First-principles data

According to r2SCAN on r2SCAN+rVV10 geometries, a free-standing (101) film of 6 cation layers cut from tetragonal (P42/nmc) ZrO2 (indexed on a 3.6 × 3.6 × 5.2 Å cell, bare, doped with 1 Ge for Zr per 45 Å² cell, dopants in the second cation layer) (remark: not checked against measurements) has a solution energy (taking up rutile GeO2 and giving off monoclinic ZrO2) of 0.171 eV per Ge and a change on doping in the vacuum-level step (face near the dopants minus far face) of -0.22 eV.
According to LDA on r2SCAN+rVV10 geometries, a Pca2_1 Hf0.5Zr0.5O2 (001) slab in vacuum (6 cation layers) (polar axis c, Hf and Zr in alternate planes, 1×2 cell, with 2 × (OH⁻ added on the positive face and H⁺ added on the negative face), doped with 1 Ge for Hf per 53 Å² cell, dopants in the outermost cation layer at the polarization's negative face) (remark: not checked against measurements; includes a lasting rearrangement of the host) has a solution energy (taking up rutile GeO2 and giving off monoclinic HfO2) of -0.414 eV per Ge.